| crystal | case | method | result |
|---|---|---|---|
| an isolated pair of neutral Si and Au atoms | lowest electronic state found, spin-unrestricted | scalar-relativistic r2SCAN | total spin squared ⟨S²⟩ at an interatomic distance of 2 Å 0.76 |
| isolated system of one neutral titanium atom and one neutral silver atom | lowest electronic state found, spin-unrestricted | scalar-relativistic r2SCAN | total spin squared ⟨S²⟩ at an interatomic distance of 0.25 Å 0.75; total spin squared ⟨S²⟩ at an interatomic distance of 0.3 Å 0.76; total spin squared ⟨S²⟩ at an interatomic distance of 0.35 Å 0.75; total spin squared ⟨S²⟩ at an interatomic distance of 0.4 Å 0.75; total spin squared ⟨S²⟩ at an interatomic distance of 0.45 Å 0.75; total spin squared ⟨S²⟩ at an interatomic distance of 0.5 Å 0.78 |
| isolated system of one neutral sulfur atom and one neutral calcium atom | lowest electronic state found, spin-unrestricted | scalar-relativistic r2SCAN | total spin squared ⟨S²⟩ at an interatomic distance of 1 Å 2.00; total spin squared ⟨S²⟩ at an interatomic distance of 1.1 Å 2.00; total spin squared ⟨S²⟩ at an interatomic distance of 1.2 Å 0.00; total spin squared ⟨S²⟩ at an interatomic distance of 1.3 Å 2.00; total spin squared ⟨S²⟩ at an interatomic distance of 1.4 Å 2.00; total spin squared ⟨S²⟩ at an interatomic distance of 1.5 Å 0.10 |
| isolated system of one neutral beryllium atom and one neutral xenon atom | lowest electronic state found, spin-unrestricted | scalar-relativistic r2SCAN | total spin squared ⟨S²⟩ at an interatomic distance of 0.4 Å 2.00; total spin squared ⟨S²⟩ at an interatomic distance of 0.45 Å 2.00; total spin squared ⟨S²⟩ at an interatomic distance of 0.5 Å 0.10; total spin squared ⟨S²⟩ at an interatomic distance of 0.6 Å 2.00; total spin squared ⟨S²⟩ at an interatomic distance of 0.7 Å 2.01; total spin squared ⟨S²⟩ at an interatomic distance of 0.8 Å 2.01 |